AM05 run on orthorhombic Br2 Cl2 Ge1 Na2 (Cmmm) finished: calculated band gap = 2.81 eV
DFT-HSE06 run on Al2PAs (Pmc21), at 4 GPa finished: calculated band gap = 2.35 eV